Calculated properties

At the DFT (PBE) level, Ta$_4$NbC$_5$ (C2/m) shows a lowest ω$_{opt}$(Γ) (< 0 if imaginary) of 99.53 1/cm. According to DFT (PBEsol), a Cs2PdI6(100) slab (I4/mmm) (9.2 Å slab) has an IP of 5.76 eV. According to DFT (LDA), a neutral molybdenum vacancy (V$_{Mo}$) (next to 6 Te) in MoSeTe (P$\bar{6}$m2) (relative to the pure elements, supercell of 24 atoms) (remark: doubtful: it includes the strain energy of another functional's geometry) has an E$_f$ of 2.79 eV. According to DFT (r2SCAN), Sc$_2$CuAg (Fm$\bar{3}$m) has a near-Fermi-level density of states (DOS, window half-width ≈ 0.4 eV) of 0.757 states/eV per atom. According to PET-MAD-S 1.6 (machine-learned potential), Si$_5$GeN$_8$ (R$\bar{3}$m) has a volume per atom of 8.5 Å³/atom. At the PW91 level, the (110) face of niobium(IV) oxide (I4$_1$/a) (film thickness 6.9 Å) shows an electron work function of 3.76 eV. According to DFT (PBEsol), the (110) face of CsKMnH$_6$ (F$\bar{4}$3m) (film thickness 12.0 Å) has a net magnetization of 0.33 μB/atom. According to LAK, carbon replacing nitrogen (C$_{N}$) (site 2 of 2) in β-trisilicon tetranitride (sublattice concentration 1/24) has a net spin magnetisation per cell of 1 Bohr magnetons and a maximum local spin moment of 0.396 Bohr magnetons.